DFT results

Within AM05, V₂TiGe₂ (space group P4/mbm, No. 127) is found to have a mean density of states in a window of roughly ±0.4 eV centred on EF of 0.605 states/eV per atom.
Within r2SCAN, the Sb_Sn defect in SnTi₂ (space group P6₃/mmc, No. 194) (6.25% Sb) is found to have a mean density of states in a window of roughly ±0.4 eV centred on EF of 0.838 states/eV per atom.
Within PBEsol, Ba₄SbTe₂Br (space group I4/mmm, No. 139) is found to have a theoretical smallest valence-to-conduction band gap at the same k-point of 0.499 eV.
The Se_S defect in Cd₄STe₃ (space group Amm2, No. 38) (1 in 4) was studied in LDA, where its theoretical E_gap (HOMO-LUMO) equals 0.081 eV.
Within r2SCAN, C substituting for N in Zr2TiMo3N6 (space group P312) (1 in 18) (remark: doubtful: the cells may differ in a second way, such as a distortion that only some of them made, so their differences needn't come from the stated change) is found to have a substitutional energy of 1.40 eV.
A (101̄0)-oriented surface of Ti₂CSb (space group P6₃/mmc, No. 194) (13.9 Å film) was studied in HSE06, where its WF equals 3.24 eV.
A (100)-oriented surface of AlCu₃Ti₂ (space group Cmmm, No. 65) (8.3 Å film) was studied in BEEF-vdW, where its mean density of states in a window of roughly ±0.2 eV centred on EF equals 0.810 states/eV per atom, its near-EF spin polarization equals 11.33 % and its maximum site-projected spin moment equals 0.889 μB.
Within vdW-DF3-opt2, the Zn_Cr defect in C11b AlCr₂ (space group I4/mmm, No. 139) (1 in 18) is found to have a mean density of states in a window of roughly ±0.4 eV centred on EF of 0.750 states/eV per atom.
Within PBEsol, the neutral V_La defect (next to 1 Sb, 3 Se and 2 Sn) in SnLa₄SbSe₂ (space group P2/m, No. 10) (32-atom cell, from the pure elements) is found to have an E_f of 3.88 eV.
η-Sn₄Au (space group Ccce, No. 68) was studied in vdW-DF, where its theoretical bandgap equals 0.00 eV.
The neutral Bᵢ defect in TaZrSi (space group P4/nmm, No. 129) (24-atom cell, from the pure elements) was studied in optPBE-vdW (remark: doubtful: it includes the strain energy of another functional's geometry), where its E_f equals 1.10 eV.
The Ga_Au defect (site 4 of 5) in InAu₁₂Mg₃ (space group P4/mmm, No. 123) (1 in 24) was studied in r2SCAN, where its length of lattice vector c equals 16.69 Å, its average bond length at the dopant site (12 nearest neighbors) equals 2.893 Å and its volume change per atom equals -0.144 %.
Within MACE-MPA-0 (machine-learned potential), NiMgO₃ (space group R3̄, No. 148) is found to have a bulk modulus of 155 GPa.
Within r2SCAN, Ga₃In₂AlPAs₅ (space group R3, No. 146) is found to have an onset of the high-absorption region (α ≥ 10/μm) of 2.213 eV, a reflectivity at 589 nm of 34.91 %, a RI at 589 nm of 3.862, a k (589 nm) of 0.307, a RI at 193 nm of 1.279 and a k (193 nm) of 2.616.
Within rVV10, a two-dimensional (2D) nanosheet of ScOBr (space group Pmmn, No. 59) (2 layers) is found to have a direction-averaged hole mass mh (harmonic mean) of 1.129 m_e.
Within r2SCAN+D3(BJ), a two-dimensional (2D) nanosheet of AsP₃ (space group Cm, No. 8) (2 layers) is found to have a cleavage energy of 0.31 J m-2.